DFT results

gas-phase dissociative electron attachment e⁻ + c-C4F7 → c-C4F6 + F⁻, parent molecule: heptafluorocyclobutyl radical by PBE0-D3(BJ)//ωB97X-D3(BJ) (remark: not checked against measurements) → thermodynamic energy threshold E_thr at 0 K -0.89 eV